{"compound": "UAgBa₃S₆", "space_group": "No. 167", "method": "r2SCAN+rVV10", "electron density of states mass [m_e]": 3.1, "effective density of conduction states at 300 K [per cm³]": 1.4e+20, "distance to the next conduction band of its spin [eV]": 0.04, "hole density of states mass [m_e]": 21, "effective density of valence states at 300 K [per cm³]": 2.4e+21, "distance to the next valence band of its spin [eV]": 0.00}
{"compound": "Fe3OF5", "space_group": "P1", "method": "r2SCAN+U", "electron density of states mass [m_e]": 13, "effective density of conduction states at 300 K [per cm³]": 1.2e+21, "distance to the next conduction band of its spin [eV]": 0.10, "distance to the conduction bottom of the other spin [eV]": 0.63, "hole density of states mass [m_e]": 19, "effective density of valence states at 300 K [per cm³]": 2e+21}
{"compound": "Sr₆As₂PCl₃", "space_group": "No. 12", "method": "r2SCAN+rVV10", "electron density of states mass [m_e]": 1.1, "effective density of conduction states at 300 K [per cm³]": 2.9e+19, "distance to the next conduction band [eV]": 0.49, "hole mass [m_e]": 3.0, "hole density of states mass [m_e]": 4.5, "effective density of valence states at 300 K [per cm³]": 2.4e+20}
{"compound": "C₂H₈CdCl₂N₄S₂", "space_group": "No. 31", "method": "r2SCAN+rVV10", "electron density of states mass [m_e]": 1.2, "effective density of conduction states at 300 K [per cm³]": 3.5e+19, "distance to the next conduction band [eV]": 0.19, "hole mass [m_e]": 2.7, "hole density of states mass [m_e]": 2.8, "effective density of valence states at 300 K [per cm³]": 1.2e+20}
{"compound": "InCuGeSe₄", "space_group": "No. 82", "method": "r2SCAN+rVV10", "electron density of states mass [m_e]": 0.17, "effective density of conduction states at 300 K [per cm³]": 1.7e+18, "distance to the next conduction band [eV]": 0.93, "hole mass [m_e]": 0.80, "hole density of states mass [m_e]": 1.6, "effective density of valence states at 300 K [per cm³]": 4.9e+19}
{"compound": "SrZnAs2O7", "space_group": "P21/c", "method": "r2SCAN", "electron density of states mass [m_e]": 0.44, "effective density of conduction states at 300 K [per cm³]": 7.4e+18, "distance to the next conduction band [eV]": 0.81, "hole mass [m_e]": 14, "hole density of states mass [m_e]": 10, "effective density of valence states at 300 K [per cm³]": 8.1e+20}
{"compound": "Sm2MgIrO6", "space_group": "P21/c", "method": "r2SCAN", "electron density of states mass [m_e]": 10, "effective density of conduction states at 300 K [per cm³]": 8.1e+20, "distance to the next conduction band of its spin [eV]": 0.00, "hole mass [m_e]": 5.2, "hole density of states mass [m_e]": 10, "effective density of valence states at 300 K [per cm³]": 8.3e+20}
{"compound": "antifluorite Rb₂O", "space_group": "No. 225", "method": "r2SCAN+rVV10", "electron density of states mass [m_e]": 0.36, "effective density of conduction states at 300 K [per cm³]": 5.5e+18, "distance to the next conduction band [eV]": 3.11, "hole mass [m_e]": 4.1, "hole density of states mass [m_e]": 14, "effective density of valence states at 300 K [per cm³]": 1.3e+21}
{"compound": "Co₂Ca₃Te₂O₁₂", "space_group": "No. 1", "method": "r2SCAN+U", "electron density of states mass [m_e]": 13, "effective density of conduction states at 300 K [per cm³]": 1.1e+21, "distance to the next conduction band of its spin [eV]": 0.02, "hole mass [m_e]": 4.9, "hole density of states mass [m_e]": 4.0, "effective density of valence states at 300 K [per cm³]": 2e+20}
{"compound": "CdBaF₄", "space_group": "No. 36", "method": "r2SCAN", "electron density of states mass [m_e]": 0.60, "effective density of conduction states at 300 K [per cm³]": 1.2e+19, "distance to the next conduction band [eV]": 2.11, "hole mass [m_e]": 2.1, "hole density of states mass [m_e]": 9.2, "effective density of valence states at 300 K [per cm³]": 7e+20}
{"compound": "KRb₂Cs₃F₆", "space_group": "No. 12", "method": "r2SCAN", "electron density of states mass [m_e]": 0.45, "effective density of conduction states at 300 K [per cm³]": 7.6e+18, "distance to the next conduction band [eV]": 1.22, "hole mass [m_e]": 5.2, "hole density of states mass [m_e]": 15, "effective density of valence states at 300 K [per cm³]": 1.4e+21}
{"compound": "Sb₂O₉S₂", "space_group": "No. 92", "method": "r2SCAN", "electron density of states mass [m_e]": 7.3, "effective density of conduction states at 300 K [per cm³]": 5e+20, "distance to the next conduction band [eV]": 0.00, "hole mass [m_e]": 2.5, "hole density of states mass [m_e]": 2.4, "effective density of valence states at 300 K [per cm³]": 9.1e+19}
{"compound": "Tl2SeS2", "space_group": "Cmc21", "method": "r2SCAN+rVV10", "electron density of states mass [m_e]": 0.62, "effective density of conduction states at 300 K [per cm³]": 1.2e+19, "distance to the next conduction band [eV]": 0.40, "hole mass [m_e]": 1.0, "hole density of states mass [m_e]": 1.9, "effective density of valence states at 300 K [per cm³]": 6.5e+19}
{"compound": "GdS₂", "space_group": "No. 14", "method": "r2SCAN", "electron density of states mass [m_e]": 0.43, "effective density of conduction states at 300 K [per cm³]": 7e+18, "distance to the next conduction band of its spin [eV]": 0.98, "hole mass [m_e]": 0.42, "hole density of states mass [m_e]": 2.0, "effective density of valence states at 300 K [per cm³]": 7.2e+19}
{"compound": "FrPuSbO6", "space_group": "C2/m", "method": "r2SCAN", "electron density of states mass [m_e]": 0.91, "effective density of conduction states at 300 K [per cm³]": 2.2e+19, "distance to the next conduction band of its spin [eV]": 0.19, "distance to the conduction bottom of the other spin [eV]": 0.72, "hole mass [m_e]": 8.8, "hole density of states mass [m_e]": 3.9}
{"compound": "VNiNa₂S₄", "space_group": "No. 2", "method": "r2SCAN", "electron density of states mass [m_e]": 14, "effective density of conduction states at 300 K [per cm³]": 1.4e+21, "distance to the next conduction band of its spin [eV]": 0.47, "hole mass [m_e]": 2.4, "hole density of states mass [m_e]": 3.1, "effective density of valence states at 300 K [per cm³]": 1.4e+20}
{"compound": "K₂TeO₂F₄", "space_group": "No. 87", "method": "r2SCAN", "electron density of states mass [m_e]": 0.92, "effective density of conduction states at 300 K [per cm³]": 2.2e+19, "distance to the next conduction band [eV]": 3.96, "hole mass [m_e]": 12, "hole density of states mass [m_e]": 30, "effective density of valence states at 300 K [per cm³]": 4.1e+21}
{"compound": "melilite-type ZnBa₂Ge₂OS₆", "method": "r2SCAN", "electron density of states mass [m_e]": 0.30, "effective density of conduction states at 300 K [per cm³]": 4.2e+18, "distance to the next conduction band [eV]": 0.44, "hole mass [m_e]": 3.1, "hole density of states mass [m_e]": 11, "effective density of valence states at 300 K [per cm³]": 9e+20}
{"compound": "orthorhombic TiNd₂O₅", "method": "r2SCAN", "electron density of states mass [m_e]": 4.9, "effective density of conduction states at 300 K [per cm³]": 2.7e+20, "distance to the next conduction band [eV]": 0.00, "hole mass [m_e]": 2.7, "hole density of states mass [m_e]": 8.0, "effective density of valence states at 300 K [per cm³]": 5.7e+20}
{"compound": "NbCoTlSe₃", "space_group": "No. 11", "method": "r2SCAN", "electron density of states mass [m_e]": 1.1, "effective density of conduction states at 300 K [per cm³]": 3e+19, "distance to the next conduction band of its spin [eV]": 0.02, "hole mass [m_e]": 2.1, "hole density of states mass [m_e]": 2.4, "effective density of valence states at 300 K [per cm³]": 9.3e+19}
{"compound": "Sr2PbMnCl8", "space_group": "P2/m", "method": "r2SCAN+U+rVV10", "electron density of states mass [m_e]": 1.8, "effective density of conduction states at 300 K [per cm³]": 6.2e+19, "distance to the next conduction band of its spin [eV]": 0.23, "hole mass [m_e]": 11, "hole density of states mass [m_e]": 8.8, "effective density of valence states at 300 K [per cm³]": 6.6e+20}
{"compound": "CuC₄ONH₇Cl", "space_group": "No. 12", "method": "r2SCAN+rVV10", "electron density of states mass [m_e]": 4.1, "effective density of conduction states at 300 K [per cm³]": 2.1e+20, "distance to the next conduction band [eV]": 0.24, "hole mass [m_e]": 7.4, "hole density of states mass [m_e]": 13, "effective density of valence states at 300 K [per cm³]": 1.1e+21}
{"compound": "SnRhCuS₄", "space_group": "No. 74", "method": "r2SCAN", "electron density of states mass [m_e]": 1.2, "effective density of conduction states at 300 K [per cm³]": 3.4e+19, "distance to the next conduction band [eV]": 0.00, "hole mass [m_e]": 0.97, "hole density of states mass [m_e]": 1.7, "effective density of valence states at 300 K [per cm³]": 5.7e+19}
{"compound": "Cu₂BiKF₈", "space_group": "No. 97", "method": "r2SCAN", "electron density of states mass [m_e]": 12, "effective density of conduction states at 300 K [per cm³]": 1.1e+21, "distance to the next conduction band of its spin [eV]": 0.00, "hole mass [m_e]": 8.9, "hole density of states mass [m_e]": 10, "effective density of valence states at 300 K [per cm³]": 8.5e+20}